Calculated properties

bromine segregated at the Mo(001)∥TiN(001) coincidence interface, areal solute density 1/0.79 nm⁻², commensurate 8:9 surface cells, θ = 45°, ε(TiN) = -0.7%, -0.7% by DFT-r2SCAN (remark: not checked against measurements; an idealized interface, with no sites tried inside the TiN) → solute segregation energy to the lowest-energy site from a substitutional site in bulk Mo (negative if bound) -3.02 eV
SiH3SiHSiH3 bound to the Si-terminated (210) face of HfSi (unit cell with b < c < a) by rev-vdW-DF2 → q_Bader(ads) -0.93 e, ΔΦ (after minus before adsorption) at one adsorbate per 1.07 nm² -0.03 eV, highest-frequency harmonic mode of the adsorbate 2164 cm⁻¹
interstitially incorporated Sb in amorphous Ru50Zr50, relaxation started from the biggest holes in the network, averaged over sites by RPBE on r²SCAN geometries (remark: not checked against measurements; a learned potential made the glass) → dissolution energy relative to bulk Sb -0.20 eV, solution energy at the easiest hop's saddle against bulk Sb 0.93 eV
wurtzite AlN, Sn_Al, charge 0, spin 1/2, about Cs symmetry, nucleus: Al with 4 N at 1.88 to 1.91 Å, 3.0 Å from the atom with the most spin, mean of 2 alike by r²SCAN on HSE06 geometries (remark: this charge is never the stable one) → ²⁷Al nuclear quadrupole coupling constant (NQCC) -2.18 MHz, spin density integrated over the atom's Voronoi cell 0.023 electrons